When MnCo5Pd2 [I4/mmm] is calculated with r²SCAN, the lowest optical phonon at the zone centre (negative if imaginary) is 87.58 cm⁻¹.